{"compound": "iron(II) chloride", "space_group": "R-3m", "method": "rev-vdW-DF2", "remark": "without LO-TO splitting", "highest-frequency Γ mode without LO–TO splitting [cm⁻¹]": 274}
{"compound": "dhcp aluminum", "system": "+3% (0001) biaxial strain", "method": "revPBE", "density of electronic states g(E) within roughly 0.2 eV on either side of the Fermi level [states/eV per atom]": 0.424, "mean Fermi speed [10⁵ m/s]": 12.68, "strain-induced change in total energy [meV per atom]": 13.07, "mean in-plane stress σ∥ (positive = tensile) [GPa]": 3.105}